Simulation summary

Crystal, System, Functional, Remark, Binding energy to a neighbouring Nb vacancy (positive if they attract) [eV], Activation energy of the vacancy hop relative to Nb's own (barrier difference less binding) [eV]
gold in place of an niobium atom in amorphous NbN, mean over sites, PBEsol on r2SCAN geometries, not checked against measurements; a learned potential made the glass; some hops differ from the host atom's; only 1 site gave a value; sites were chosen for an easy hop of the host's atom, 0.05, -2.42